Computed values

crystal; space group; functional; result
I2O6Sr; P-1; r²SCAN; "elastic stiffness C45 -2.6 GPa; elastic stiffness C46 -1.0 GPa; elastic stiffness C56 0.6 GPa"
FePt2; I4/mmm; r²SCAN; "logarithmic volume derivative of the magnetic moment 0.36; bulk modulus under hydrostatic loading 233 GPa"
Ca2Mg5Y; I4/mmm; r²SCAN; bulk resistivity times mean free path along the axis where the product is largest 16.4 ×10⁻¹⁶ Ω m²
AsLa4PSb2; P2/m; r2SCAN+rVV10; "volume-specific absorption cross-section σ_abs/V of a small sphere in H₂O (400–700 nm) 11 μm²/μm³; volume-specific absorption cross-section σ_abs/V of a small sphere in H₂O (700–1350 nm) 5.2 μm²/μm³"